Simulation summary

Q: What does SevenNet-0 (machine-learned potential) give for Al2 Ga1 In1 N4 (P3m1) ((11-20) plane strained biaxially by +1%)?
A: The E_strain is 2.492 meV atom⁻¹ and the average in-plane normal stress (+ tensile, − compressive) is 3.256 GPa.

Task: estimate the PBE+D3(BJ) result for Ga1 In3 Se2 Te2 (P3m1) ((0001) plane strained biaxially by +1%).
Answer: E_strain 1.093 meV atom⁻¹ and average in-plane normal stress (+ tensile, − compressive) 0.668 GPa

Task: estimate the PET-MAD-S 1.6 (machine-learned potential) result for W2MoO9 (Cmmm) (-2.25% biaxial strain in the (001) plane, other dimensions held).
Answer: E_strain 22.87 meV atom⁻¹ and average in-plane normal stress (+ tensile, − compressive) -11.36 GPa

Q: What does DFT (LDA) give for Mo1 S1 Se1 (P-6m2) ([0001] axis strained uniaxially by +1%)?
A: The E_strain is 0.211 meV atom⁻¹ and the applied uniaxial stress (σ > 0 for tension) is 0.473 GPa.

Task: estimate the PET-MAD-S 1.6 (machine-learned potential) result for Zn2SeTe (R3m) (+1.2% biaxial strain in the (0001) plane).
Answer: E_strain 2.623 meV atom⁻¹ and average in-plane normal stress (+ tensile, − compressive) 1.312 GPa

Q: What does PET-MAD-S 1.6 (machine-learned potential) give for beta-tin-type InSb (I-4m2) ((001) plane strained biaxially by -0.8%)?
A: The E_strain is 1.202 meV atom⁻¹ and the average in-plane normal stress (+ tensile, − compressive) is -0.881 GPa.

Q: What does Tersoff (force field) give for GeSi6 (R3m) (-1% biaxial strain in the (0001) plane)?
A: The E_strain is 2.734 meV atom⁻¹ and the average in-plane normal stress (+ tensile, − compressive) is -2.166 GPa.

Q: What does PBE+D3(BJ) give for I1 S1 Sb1 (Pnma) ((001) plane strained biaxially by +2%)?
A: The E_strain is 3.227 meV atom⁻¹ and the average in-plane normal stress (+ tensile, − compressive) is 0.884 GPa.

Task: estimate the vdW-DF2 result for cubic AlP ((111) plane strained biaxially by +1%).
Answer: E_strain 2.325 meV atom⁻¹ and average in-plane normal stress (+ tensile, − compressive) 1.669 GPa

Q: What does PET-OMat-S (machine-learned potential) give for rhodochrosite (MnCO3) (R-3c) ((0001) plane strained biaxially by -3%)?
A: The E_strain is 12.93 meV atom⁻¹ and the average in-plane normal stress (+ tensile, − compressive) is -6.239 GPa.

Q: What does DFT-PBE give for Hf1 O8 Ti3 (Cm) (-2.25% biaxial (001) strain at constant perpendicular cell length) (remark: doubtful)?
A: The E_strain is 17.97 meV atom⁻¹.

Task: estimate the DFT-r2SCAN result for an atomically thin sheet of Bi1 Sb1 Se2 Te1 (isotropic in-plane strain of +2%).
Answer: E_strain 6.299 meV atom⁻¹ and average in-plane stress (tensile positive) 1.599 N/m

Task: estimate the DFT-PBEsol result for As1 Mg1 O6 V1 (Cm) (+1.5% uniaxial deformation along [001], cell otherwise fixed).
Answer: E_strain 0.772 meV atom⁻¹ and applied uniaxial stress (σ > 0 for tension) 1.769 GPa

Q: What does PET-OMAD-S (machine-learned potential) give for tetragonal BaTiO3 ([001] axis strained uniaxially by -0.5%)?
A: The E_strain is 0.087 meV atom⁻¹ and the applied uniaxial stress (σ > 0 for tension) is -0.467 GPa.

Task: estimate the DFT-PBE result for O2 Si1 (P6222) ((10-10) plane strained biaxially by +0.8%).
Answer: E_strain 1.069 meV atom⁻¹ and average in-plane normal stress (+ tensile, − compressive) 1.670 GPa

Q: What does PBEsol+D3(BJ) give for beta-GaS (P63/mmc) ((0001) plane strained biaxially by +1.5%)?
A: The E_strain is 3.716 meV atom⁻¹ and the average in-plane normal stress (+ tensile, − compressive) is 2.047 GPa.